Formula & Space group & Case & Method & Remark & Result \\
\hline
amorphous In-Ga-O with In:Ga = 3:1 & - & O atom (of those within 4 Å) whose 1s level changes most at an O vacancy holding two H (charge 0) & r2SCAN ΔSCF & not checked against measurements; a learned potential made the glass & avg. ΔBE(O 1s) (4 sites, vs. mean O BE of the defect-free film) -0.13 eV; E_b(O 1s, lowest of 4 sites) − E_b(O 1s, defect-free film mean) -0.43 eV; O 1s core-level binding energy shift relative to the O average in the defect-free film (maximum over 4 sites) 0.23 eV; 1σ of the O 1s CLS (N = 4 sites) 0.27 eV \\
HfO2 on InAs(001) with In termination & - & O atom (bonded to 1 Hf at 2.00 Å and 2 In at 2.18 to 2.29 Å; 0.3 Å into the InAs from the interface) in a stack & r2SCAN ΔSCF on HSE06 geometries & atoms' shifts narrowly missed their lab check; one small model of the interface; includes this model's interface dipole & O 1s core-level shift with respect to the mean binding energy in the a-HfO2 interior -1.19 eV \\
orthorhombic HfO2(100) slab supported on non-crystalline SiO2 & - & O atom (bonded to 1 Si at 1.66 Å and 2 Hf at 2.06 to 2.32 Å; 2.9 Å from the defect's centre; 0.2 Å into the amorphous SiO2 from the interface) at interstitial O (charge -2; 0.6 Å into the amorphous SiO2 from the interface) in a stack & r2SCAN ΔSCF on HSE06 geometries & atoms' shifts narrowly missed their lab check; one small model of the interface; includes this model's interface dipole & core-level O 1s binding-energy shift (relative to the mean line inside the orthorhombic HfO2 without the defect) 0.68 eV \\
SiO2/Si(110) system with nitrogen incorporation & - & O atom (bonded to 2 Si at 1.62 Å with an angle of 152°; 5.4 Å into the amorphous SiO2 from the interface) in a stack & PBEsol ΔSCF on HSE06 geometries & atoms' shifts narrowly missed their lab check; one small model of the interface & O 1s core-level shift with respect to the mean binding energy in the a-SiO2 interior 0.01 eV; initial-state (IS) term of the O 1s core-level shift (CLS) with the mean line inside the amorphous SiO2 taken as zero 0.11 eV; final-state part of the O 1s CLS (vs. a-SiO2 interior mean) -0.10 eV \\
SiO2 on Si0.75Ge0.25(110) biaxially strained to the Si lattice constant & - & O atom (bonded to 2 Si at 1.62 to 1.69 Å with an angle of 126°; 3.2 Å from the defect's centre; 0.9 Å into the amorphous SiO2 from the interface) at a Si dangling bond (backed by two Si and one Ge) (charge -1; 0.6 Å into the Si0.75Ge0.25 from the interface) in a stack & r2SCAN ΔSCF on HSE06 geometries & atoms' shifts narrowly missed their lab check; one small model of the interface & oxygen 1s binding energy minus its average over the interior of the amorphous SiO2 lacking the defect -1.61 eV \\
amorphous 2:1:1 indium-gallium-zinc oxide & - & O atom (neighbours Ga at 2.00 Å (which has 5 O), In at 2.06 Å (4 O), In at 2.27 Å (5 O), In at 2.31 Å (3 O); 2.82 Å from the defect) at an O vacancy holding one H (charge -1; as H on metal; the missing O was bonded to 4 In; nearest metals In at 1.9 Å, In at 2.4 Å, In at 2.7 Å, In at 2.9 Å and In at 3.5 Å) & r2SCAN ΔSCF & not checked against measurements; a learned potential made the glass; it may ionize in a larger cell; metals trap two of the electrons, and in HSE06 such forms are almost never as stable as charge +1; without the cell's charged background, about 0.2 eV higher per unit of positive charge & ΔE_B(O 1s) with respect to the pristine-film O average 0.33 eV \\
amorphous 4:1:1 indium-gallium-zinc oxide & - & O atom (neighbours In at 2.06 Å (which has 5 O), In at 2.08 Å (6 O), In at 2.12 Å (6 O); 2.97 Å from the defect) at an O vacancy holding one H (charge -1; as H on metal; the missing O was bonded to 3 In and 1 Zn; nearest metals Zn at 1.6 Å, In at 2.1 Å, In at 2.2 Å, In at 3.6 Å and In at 3.7 Å) & r2SCAN ΔSCF & not checked against measurements; a learned potential made the glass; it may ionize in a larger cell; metals trap two of the electrons, and in HSE06 such forms are almost never as stable as charge +1; includes a lasting rearrangement of the glass; without the cell's charged background, about 0.2 eV higher per unit of positive charge & ΔE_B(O 1s) with respect to the pristine-film O average -0.50 eV \\
m-HfO2 & - & Pb on the Hf site, charge -2, atom: O with 2 Hf at 1.95 to 2.05 Å and 1 Pb at 2.27 Å, 2.3 Å from the defect & r2SCAN ΔSCF & such values missed their lab check & O 1s XPS chemical shift vs. the equivalent site in the defect-free crystal -1.01 eV; O 1s XPS chemical shift vs. the mean of all oxygen sites in the defect-free crystal -1.25 eV; initial-state term of ΔE_B(O 1s) (defective minus perfect crystal, same site) -0.86 eV; final-state term of the O 1s CLS (referenced to the equivalent site in the defect-free bulk) -0.15 eV \\
amorphous form of Ga2O3 & - & O atom (neighbours Ga at 1.88 Å (which has 5 O), Ga at 1.92 Å (5 O), Ga at 1.96 Å (5 O)), defect-free, quenched sample 4 & HSE06 ΔSCF on r2SCAN geometries & not checked against measurements; a learned potential made the glass & ΔE_B(O 1s) with respect to the pristine-film O average -0.45 eV \\
amorphous InGaZnO4 (cooled at 270 K/ps) & - & O atom (neighbours Ga at 1.82 Å (which has 4 O), Zn at 1.95 Å (4 O), In at 2.09 Å (3 O); 2.6 Å from the defect) at an O vacancy (charge 0; the missing O was bonded to 1 In and 3 Zn; nearest metals In at 1.4 Å, Zn at 1.7 Å, Zn at 2.1 Å, Zn at 2.4 Å and Ga at 3.7 Å) & r2SCAN ΔSCF & not checked against measurements; a learned potential made the glass & ΔE_B(O 1s) with respect to the pristine-film O average 0.34 eV \\
amorphous SiO2 capacitor with Ru(0001) electrodes and 1.1 excess O atoms per nm² & - & O atom (bonded to 1 Si at 1.64 Å and 2 Ru at 2.17 to 2.24 Å; 1.7 Å into the amorphous SiO2 from the electrode's outer plane) in a stack & LAK ΔSCF on r2SCAN geometries & atoms' shifts narrowly missed their lab check; one small model of the interface; the shift's zero is unsure by a few tenths of an eV & O 1s core-level shift with respect to the mean binding energy in a-SiO2 3–5.5 Å from the metal -1.92 eV \\
α-cristobalite SiO2(101) with 4.9 single silanols per nm² & - & O atom (in C3H7O2Si; bonded to C; accepting 2 H bonds from O) of the adsorbed product of the step O-SiMe2(NMe2)* + HCOOH → O-SiMe2(O2CH)* + HNMe2 (earlier: SiMe2(NMe2)2 binds at O-H and loses NMe2 as HNMe2), coverage 0.61 per nm² & r2SCAN ΔSCF on r2SCAN+rVV10 geometries & not checked against measurements; the product may have lower forms & chemical shift ΔE_b of the oxygen 1s binding energy relative to oxygen bonded to carbon in HCOOH vapour -0.03 eV; ΔBE_initial(O 1s) vs. O bonded to C in HCOOH(g) 1.25 eV; final-state term of ΔBE(O 1s) vs. gas-phase HCOOH (reference O bonded to C) -1.28 eV \\
Mo(110)/a-Al2O3/Mo(110) & - & O atom (bonded to 4 Al at 1.90 to 2.06 Å; 3.7 Å into the amorphous Al2O3 from the electrode's outer plane) in a stack & r2SCAN ΔSCF & atoms' shifts narrowly missed their lab check; one small model of the interface; the stack has a lower, rebuilt form; the shift's zero is unsure by a few tenths of an eV & O 1s core-level shift with respect to the mean binding energy in a-Al2O3 3–5.5 Å from the metal 0.26 eV \\
amorphous Ga-Zn-O with Ga:Zn = 5:1 & - & O atom (neighbours Ga at 1.86 Å (which has 5 O), Ga at 1.89 Å (5 O), Zn at 1.98 Å (5 O); 3.01 Å from the defect) at interstitial H (charge -1; as H on metal; nearest metals Ga at 1.6 Å, Ga at 2.4 Å, Ga at 2.9 Å, Ga at 3.0 Å and Zn at 3.1 Å) & LAK ΔSCF on r2SCAN geometries & not checked against measurements; a learned potential made the glass; usually not the lowest form at this charge; without the cell's charged background, about 0.2 eV higher per unit of positive charge & ΔE_B(O 1s) with respect to the pristine-film O average -0.62 eV \\
HfO2/SiO2/Si0.75Ge0.25(001) (channel strained to Si) & - & O atom (bonded to 1 Si at 1.61 Å and 2 Hf at 2.11 to 2.26 Å; 0.4 Å into the amorphous SiO2 from the SiO2/HfO2 interface nearest the channel's lower face) in a stack & HSE06 ΔSCF & atoms' shifts narrowly missed their lab check; one small model of the interface; the alloy is an ordered stand-in & O 1s BE shift (vs. mean line inside the a-SiO2 on top of the channel) -0.32 eV \\
TiN(111), with a full layer of O in the places of the next N, and H on one O in three & - & O atom (bonded to O, and to Ti of the surface; accepting an H bond from O; one of 2 alike) of intact adsorbed O3, coverage 1.08 per nm² & PBEsol ΔSCF on r2SCAN+rVV10 geometries & not checked against measurements; an idealized termination; at best metastable, as a reacted form is lower; a bond of the surface opens & shift in the oxygen 1s binding energy with respect to oxygen bonded to oxygen in gaseous O3, once the adsorbate-free surface's work function is added -6.85 eV \\
amorphous Ga-Zn-O with Ga:Zn = 1:2 & - & O atom (of a hydroxyl; neighbours Zn at 2.03 Å (which has 4 O), Zn at 2.12 Å (4 O), Zn at 2.13 Å (4 O); H at 0.972 Å; 0.97 Å from the defect) at interstitial H (charge +1; as a hydroxyl; nearest metals Zn at 2.5 Å, Zn at 2.5 Å, Zn at 2.5 Å, Zn at 2.9 Å and Ga at 2.9 Å) & LAK ΔSCF on r2SCAN geometries & a learned potential made the glass; without the cell's charged background, about 0.2 eV higher per unit of positive charge & ΔE_B(O 1s) with respect to the pristine-film O average 1.78 eV \\
pristine tungsten (110) substrate & - & O atom (bonded to C and Si, and to W of the surface) of intact adsorbed SiMe3(OMe), coverage 0.88 per nm² & RPBE ΔSCF on r2SCAN+rVV10 geometries & not checked against measurements & core-level O 1s binding-energy shift (relative to O bonded to C and Si in gaseous SiMe3(OMe), after adding the adsorbate-free surface's work function) 0.14 eV \\
clean m-ZrO2(-111) & - & O atom (bonded to Mo) of intact adsorbed MoO2Cl2, coverage 0.75 per nm² & r2SCAN ΔSCF on r2SCAN+rVV10 geometries & not checked against measurements; at best metastable, as a reacted form is lower & chemical shift ΔE_b of the oxygen 1s binding energy relative to oxygen bonded to molybdenum in MoO2Cl2 vapour -2.48 eV; ΔBE_initial(O 1s) vs. O bonded to Mo in MoO2Cl2(g) -0.86 eV; final-state term of ΔBE(O 1s) vs. gas-phase MoO2Cl2 (reference O bonded to Mo) -1.62 eV \\
model 4 of SiO2 on polar 4H-SiC surfaces & - & O atom (bonded to 1 H at 1.00 Å and 2 Si at 1.75 to 1.78 Å; bonded to the added H; 0.9 Å into the amorphous SiO2 from the interface at the Si face (0001) of 4H-SiC) at a regular C-C bond with added H (charge +1; 0.2 Å into the 4H-SiC from the interface at the Si face (0001) of 4H-SiC) in a stack & HSE06 ΔSCF & atoms' shifts narrowly missed their lab check; one small model of the interface; the passivant doesn't stay bonded at the defect & oxygen 1s binding energy minus its average over the interior of the amorphous SiO2 lacking the defect 2.31 eV \\
ZB GaAs & - & O on the As site adjacent to interstitial H, charge 0, atom: O with 3 Ga at 1.99 Å, part of the defect & r2SCAN ΔSCF & such values missed their lab check; one k-point can split like atoms by about 0.3 eV & O 1s core-level shift with respect to O_As in the +1 charge state -0.48 eV; O 1s BE shift due to initial-state effects, relative to the O-on-As defect at q = +1 -0.58 eV; final-state component of the O 1s CLS (vs. O_As with q = +1) 0.10 eV \\
bixbyite In2O3 & Ia-3 & Ge on In's site next to interstitial F, charge 0, on the In site with 6 O at 2.18 Å, atom: O with 1 Ge at 1.94 Å and 3 In at 2.18 to 2.29 Å, 1.9 Å from the defect & r2SCAN ΔSCF & such values missed their lab check & O 1s core-level shift relative to the perfect crystal 0.39 eV; initial-state term of ΔE_B(O 1s) (defective minus perfect crystal) 0.37 eV; ΔE_B(O 1s) due to final-state effects (vs. the pristine host) 0.02 eV \\
HfO2 on GaAs(001) with Ga termination & - & O atom (bonded to 1 Ga at 1.85 Å and 2 Hf at 2.03 to 2.19 Å; 1.2 Å into the amorphous HfO2 from the interface) in a stack & HSE06 ΔSCF & atoms' shifts narrowly missed their lab check; one small model of the interface & O 1s core-level shift with respect to the mean binding energy in the a-HfO2 interior 0.06 eV \\
hydrogen-passivated Si(100)-2×1 surface with a single H on every dimer atom & - & O atom (in C5H6F3O2; bonded to C, and to Si of the surface; accepting an H bond from O) of reacted trifluoroacetylacetone (enol) (turned into C5H6F3O2 (with H from the slab, on Si)), coverage 0.85 per nm² & r2SCAN ΔSCF on r2SCAN+rVV10 geometries & not checked against measurements; other products may be lower & core-level O 1s binding-energy shift (relative to O bonded to H and C in gaseous Htfac) -2.74 eV; initial-state part of the O 1s shift (relative to O bonded to H and C in gaseous Htfac) -0.62 eV; final-state (screening) part of the O 1s shift (relative to O bonded to H and C in gaseous Htfac) -2.12 eV \\